Computed values

Ta0.4Nb0.3Ti0.3O2.35 glass / DFT-r2SCAN (remark: a learned potential made the glass) / static dielectric constant: 22.4